Computed values

Sb₄Se₃ (R3̄m), biaxially strained by +1.5% in the (0001) plane; B1WC (remark: doubtful: the k-points may have missed a band edge, or a crossing of bands); calculated E_gap 0.38 eV
W3CP (Cmcm); optB88-vdW; density of electronic states g(E) within roughly 0.2 eV on either side of the Fermi level 0.563 states/eV per atom
ordered Sr₀.₅Ca₀.₅Pb₂O₅ (P1); r²SCAN; crystal density 7.624 g/cm^3; mean NN distance 2.158 angstrom; length of lattice vector a 5.704 angstrom; cell parameter along the b axis 6.459 angstrom; lattice parameter c 7.766 angstrom; avg. 1NN shell distance (Pb site) 2.159 angstrom
Cs2LiCoF6 (P-3m1); MS-B86bl; magnetic moment per atom 0.40 Bohr magnetons per atom
NaMnPO₅ (P1̄), +4.5% shear, axes [001] and [010]; GGA-PBEsol; largest local magnetic moment (spin contribution) 2.374 Bohr magnetons; E(ε) − E(0) 2.284 meV atom⁻¹; shear stress 1.610 GPa
Zn₂MnPN₄ (Amm2); HISS; hole effective mass mh* harmonically averaged over directions 0.626 m₀; largest local magnetic moment (spin contribution) 3.604 Bohr magnetons
Na₂ScTiSe₄ (P2/m); PBEsol+DMFT; calculated E_gap 0.00 eV
Fe6AlSnC2 (Fm-3m); GGA-PBEsol; elastic stiffness constant C44 129.4 GPa; largest local magnetic moment (spin contribution) 0.180 Bohr magnetons; Poisson's ratio (Voigt–Reuss–Hill average) 0.256; speed of sound (longitudinal, polycrystalline) 7.591 km s⁻¹; speed of sound (shear waves, polycrystal) 4.344 km s⁻¹; elastic-constant Debye temperature TD 657.5 K
BaTaAs₂ (P6₃/mmc); r²SCAN; crystal density 7.977 g/cm^3; mean NN distance 2.801 angstrom; length of lattice vector a 3.899 angstrom; lattice parameter c 14.81 angstrom; mean distance between the tantalum site and the 6 closest atoms 2.670 angstrom
Cs2Rb2KCuP2 (R-3m); MACE-MPA-0 (machine-learned potential) (remark: without LO-TO splitting); highest phonon wavenumber at q = 0 (without LO–TO splitting) 318 cm⁻¹
body-centered cubic Ta, biaxially strained by +1% in the (111) plane; r²SCAN; density of electronic states g(E) within roughly 0.2 eV on either side of the Fermi level 1.302 states/eV per atom; ⟨vF⟩ 6.013 10⁵ m/s; E(ε) − E(0) 2.940 meV atom⁻¹; average in-plane normal stress (+ tensile, − compressive) 2.507 GPa
Ba2YFe3O8 (P4/mmm); r²SCAN; mean atomic volume 13.0 Å^3/atom